{"compound": "rutile germania", "system": "Cr atom occupying a Ge lattice site, charge +1, spin 1/2, about D2h symmetry, nucleus: Cr with 6 O at 1.84 to 1.88 Å, part of the defect and with the most spin", "method": "r2SCAN on HSE06 geometries", "remark": "not checked against measurements", "nuclear quadrupole coupling e²qQ/h of ⁵³Cr [MHz]": -35.7}